Calculated properties

## HfZrIr2Co2In2 (P-4m2)
SevenNet-0 (machine-learned potential) results
Hill shear modulus: 24.94 GPa
VRH Young's modulus: 71.40 GPa
single-crystal elastic constant C11: 227.8 GPa
single-crystal elastic constant C12: 127.5 GPa
single-crystal elastic constant C13: 167.6 GPa
single-crystal elastic constant C33: 184.2 GPa

## NbAu2Co (P4/mmm)
PET-OMat-S (machine-learned potential) results
remark: doubtful: it relaxed to a cell whose proportions differ from the given one's by over 8%
Hill shear modulus: 21.64 GPa
VRH Young's modulus: 62.19 GPa
single-crystal elastic constant C11: 190.6 GPa
single-crystal elastic constant C12: 140.9 GPa
single-crystal elastic constant C13: 155.3 GPa
single-crystal elastic constant C33: 194.7 GPa

## Cu2TeSe6 (P-31m)
r²SCAN results
Hill shear modulus: 22.68 GPa
VRH Young's modulus: 61.66 GPa
single-crystal elastic constant C11: 110.4 GPa
single-crystal elastic constant C12: 49.43 GPa
single-crystal elastic constant C13: 60.55 GPa
single-crystal elastic constant C33: 96.66 GPa

## WSi (P213)
MACE-MPA-0 (machine-learned potential) results
Hill shear modulus: 73.13 GPa
VRH Young's modulus: 199.1 GPa
single-crystal elastic constant C11: 349.6 GPa
single-crystal elastic constant C12: 184.1 GPa
single-crystal elastic constant C44: 67.32 GPa
VRH Poisson's ratio: 0.361

## HfTaSi3C5 (Cm)
SevenNet-l3i5 (machine-learned potential) results
Hill shear modulus: 60.17 GPa
VRH Young's modulus: 161.3 GPa
VRH Poisson's ratio: 0.340
speed of sound (longitudinal, polycrystalline): 6.016 km s⁻¹
transverse elastic wave velocity in the polycrystal: 2.960 km s⁻¹
Debye characteristic temperature from elastic data: 430.1 K

## MnPt3Ni12 (P4/mmm)
PET-OMat-S (machine-learned potential) results
Hill shear modulus: 86.96 GPa
VRH Young's modulus: 227.0 GPa
single-crystal elastic constant C11: 268.0 GPa
single-crystal elastic constant C12: 159.2 GPa
single-crystal elastic constant C13: 157.2 GPa
single-crystal elastic constant C33: 265.1 GPa

## Cr6InSi (Pm-3)
PET-OMat-S (machine-learned potential) results
Hill shear modulus: 90.02 GPa
VRH Young's modulus: 231.8 GPa
single-crystal elastic constant C11: 312.0 GPa
single-crystal elastic constant C12: 117.1 GPa
single-crystal elastic constant C44: 85.38 GPa
VRH Poisson's ratio: 0.288

## WMoNi2 (P4/mmm)
SevenNet-l3i5 (machine-learned potential) results
Hill shear modulus: 67.24 GPa
VRH Young's modulus: 185.5 GPa
single-crystal elastic constant C11: 383.9 GPa
single-crystal elastic constant C12: 257.3 GPa
single-crystal elastic constant C13: 205.4 GPa
single-crystal elastic constant C33: 272.8 GPa

## CdSc2HfO6 (P-6m2)
SevenNet-0 (machine-learned potential) results
Hill shear modulus: 20.77 GPa
VRH Young's modulus: 59.04 GPa
single-crystal elastic constant C11: 216.5 GPa
single-crystal elastic constant C12: 202.7 GPa
single-crystal elastic constant C13: 84.47 GPa
single-crystal elastic constant C33: 111.9 GPa

## SrLaAg2Si2 (Pmma)
SevenNet-l3i5 (machine-learned potential) results
remark: doubtful: it relaxed to a cell whose proportions differ from the given one's by over 8%
Hill shear modulus: 26.62 GPa
VRH Young's modulus: 70.05 GPa
VRH Poisson's ratio: 0.316
speed of sound (longitudinal, polycrystalline): 4.178 km s⁻¹
transverse elastic wave velocity in the polycrystal: 2.167 km s⁻¹
Debye characteristic temperature from elastic data: 249.2 K

## NbRuCoTi (F-43m)
PET-OMat-S (machine-learned potential) results
remark: not the ground state
Hill shear modulus: 53.93 GPa
VRH Young's modulus: 147.9 GPa
single-crystal elastic constant C11: 247.0 GPa
single-crystal elastic constant C12: 163.8 GPa
single-crystal elastic constant C44: 64.14 GPa
VRH Poisson's ratio: 0.371

## SnGeTe2 (P4/mmm)
r²SCAN results
Hill shear modulus: 35.24 GPa
VRH Young's modulus: 84.68 GPa
single-crystal elastic constant C11: 90.14 GPa
single-crystal elastic constant C12: 51.45 GPa
single-crystal elastic constant C13: 0.21 GPa
single-crystal elastic constant C33: 141.6 GPa

## Mg4IrNiIn2 (P-6m2)
MACE-MPA-0 (machine-learned potential) results
Hill shear modulus: 27.69 GPa
VRH Young's modulus: 73.09 GPa
single-crystal elastic constant C11: 118.6 GPa
single-crystal elastic constant C12: 80.97 GPa
single-crystal elastic constant C13: 24.91 GPa
single-crystal elastic constant C33: 118.7 GPa

## HfZr2PtSe8 (P1)
PET-OMat-S+D3(BJ) (machine-learned potential) results
Hill shear modulus: 22.91 GPa
VRH Young's modulus: 57.15 GPa
largest normal-mode wavenumber at the simulation cell's Brillouin-zone center: 261.8 cm-1
ΔE vs. P2/m order: 13.20 meV/atom
VRH Poisson's ratio: 0.247

## Ga2AlN2P (Imm2)
PET-MAD-S 1.6 (machine-learned potential) results
Hill shear modulus: 81.50 GPa
VRH Young's modulus: 205.1 GPa
VRH Poisson's ratio: 0.259
calculated Vickers hardness (empirical relation): 12.31 GPa
speed of sound (longitudinal, polycrystalline): 7.406 km s⁻¹
transverse elastic wave velocity in the polycrystal: 4.227 km s⁻¹

## FeRu5Sn6 (C2/m)
SevenNet-l3i5 (machine-learned potential) results
Hill shear modulus: 36.22 GPa
VRH Young's modulus: 99.46 GPa
VRH Poisson's ratio: 0.373
speed of sound (longitudinal, polycrystalline): 4.463 km s⁻¹
transverse elastic wave velocity in the polycrystal: 2.008 km s⁻¹
Debye characteristic temperature from elastic data: 250.0 K

## LiVOsSn (F-43m)
PBEsol results
Hill shear modulus: 62.30 GPa
VRH Young's modulus: 167.1 GPa
single-crystal elastic constant C11: 236.0 GPa
single-crystal elastic constant C12: 144.3 GPa
single-crystal elastic constant C44: 76.52 GPa
VRH Poisson's ratio: 0.341

## ilmenite-type MgSnO3 (R-3)
rigid-ion Morse (force field) results
Hill shear modulus: 68.83 GPa
VRH Young's modulus: 179.1 GPa
single-crystal elastic constant C11: 286.3 GPa
single-crystal elastic constant C12: 115.6 GPa
single-crystal elastic constant C13: 84.18 GPa
single-crystal elastic constant C33: 225.6 GPa

## Y2CoIr2Ni (C2/m)
MACE-MPA-0 (machine-learned potential) results
Hill shear modulus: 54.75 GPa
VRH Young's modulus: 146.5 GPa
VRH Poisson's ratio: 0.338
speed of sound (longitudinal, polycrystalline): 4.478 km s⁻¹
transverse elastic wave velocity in the polycrystal: 2.217 km s⁻¹
Debye characteristic temperature from elastic data: 288.7 K

## VCo2PdN (P4/mmm)
PET-OMat-S (machine-learned potential) results
Hill shear modulus: 90.95 GPa
VRH Young's modulus: 234.9 GPa
single-crystal elastic constant C11: 303.8 GPa
single-crystal elastic constant C12: 128.4 GPa
single-crystal elastic constant C13: 104.7 GPa
single-crystal elastic constant C33: 412.7 GPa

## In3N2As (I-4m2)
PET-OMAD-S (machine-learned potential) results
Hill shear modulus: 29.28 GPa
VRH Young's modulus: 79.69 GPa
single-crystal elastic constant C11: 131.0 GPa
single-crystal elastic constant C12: 71.35 GPa
single-crystal elastic constant C13: 83.90 GPa
single-crystal elastic constant C33: 117.9 GPa

## IrCo5Pt2 (Amm2)
MACE-MPA-0 (machine-learned potential) results
Hill shear modulus: 105.4 GPa
VRH Young's modulus: 275.2 GPa
VRH Poisson's ratio: 0.305
speed of sound (longitudinal, polycrystalline): 5.124 km s⁻¹
transverse elastic wave velocity in the polycrystal: 2.712 km s⁻¹
Debye characteristic temperature from elastic data: 386.8 K

## In4PSb3 (I-42m)
PBEsol results
Hill shear modulus: 22.75 GPa
VRH Young's modulus: 58.88 GPa
single-crystal elastic constant C11: 68.05 GPa
single-crystal elastic constant C12: 37.41 GPa
single-crystal elastic constant C13: 37.60 GPa
single-crystal elastic constant C33: 67.57 GPa

## B1 RbCl
SevenNet-0 (machine-learned potential) results
Hill shear modulus: 7.19 GPa
VRH Young's modulus: 18.09 GPa
single-crystal elastic constant C11: 26.84 GPa
single-crystal elastic constant C12: 5.24 GPa
single-crystal elastic constant C44: 5.45 GPa
VRH Poisson's ratio: 0.258
experiment: shear modulus 7.5 GPa (cubic, 293 K, polycrystal average from single-crystal data), Young's modulus 21 GPa (cubic, polycrystal, 293 K), C11 36.589 GPa (NaCl type, single crystal, 298 K), C12 6.3 GPa (rocksalt), C44 4.7 GPa (rock salt, single crystal), Poisson's ratio 0.3 (polycrystal, 298 K)

## Fe2CoGe (P4/mmm)
MACE-MPA-0 (machine-learned potential) results
Hill shear modulus: 48.27 GPa
VRH Young's modulus: 132.9 GPa
single-crystal elastic constant C11: 200.9 GPa
single-crystal elastic constant C12: 193.0 GPa
single-crystal elastic constant C13: 145.6 GPa
single-crystal elastic constant C33: 246.6 GPa

## Co3Pt2Cu (C2/m)
EAM (force field) results
Hill shear modulus: 54.53 GPa
VRH Young's modulus: 149.5 GPa
VRH Poisson's ratio: 0.371
speed of sound (longitudinal, polycrystalline): 4.311 km s⁻¹
transverse elastic wave velocity in the polycrystal: 1.952 km s⁻¹
Debye characteristic temperature from elastic data: 284.7 K

## SnSeS (P-4m2)
rev-vdW-DF2 results
Hill shear modulus: 12.68 GPa
VRH Young's modulus: 33.03 GPa
single-crystal elastic constant C11: 83.78 GPa
single-crystal elastic constant C12: 9.09 GPa
single-crystal elastic constant C13: 18.78 GPa
single-crystal elastic constant C33: 25.07 GPa

## RbFeF6 (R-3m), on the lattice of RbRuF6
PBEsol results
Hill shear modulus: 4.42 GPa
VRH Young's modulus: 11.52 GPa
single-crystal elastic constant C11: 16.80 GPa
single-crystal elastic constant C12: 7.10 GPa
single-crystal elastic constant C13: 4.48 GPa
single-crystal elastic constant C33: 21.79 GPa

## NaYSn2O6 (P4/mmm)
SevenNet-l3i5+D3(BJ) (machine-learned potential) results
Hill shear modulus: 77.81 GPa
VRH Young's modulus: 200.8 GPa
single-crystal elastic constant C11: 302.4 GPa
single-crystal elastic constant C12: 73.96 GPa
single-crystal elastic constant C13: 93.09 GPa
single-crystal elastic constant C33: 314.1 GPa

## Pt2Pd3Cu (P4/mmm)
PET-OMat-S (machine-learned potential) results
Hill shear modulus: 52.98 GPa
VRH Young's modulus: 145.4 GPa
single-crystal elastic constant C11: 283.8 GPa
single-crystal elastic constant C12: 128.0 GPa
single-crystal elastic constant C13: 167.8 GPa
single-crystal elastic constant C33: 213.5 GPa

## La2MnO4 (I4/mmm)
MACE-MPA-0 (machine-learned potential) results
Hill shear modulus: 26.29 GPa
VRH Young's modulus: 73.11 GPa
largest normal-mode wavenumber at the simulation cell's Brillouin-zone center: 572.6 cm-1
VRH Poisson's ratio: 0.391

## Si13C (Imm2)
MEAM (force field) results
Hill shear modulus: 65.46 GPa
VRH Young's modulus: 162.7 GPa
VRH Poisson's ratio: 0.242
calculated Vickers hardness (empirical relation): 9.885 GPa
speed of sound (longitudinal, polycrystalline): 8.946 km s⁻¹
transverse elastic wave velocity in the polycrystal: 5.217 km s⁻¹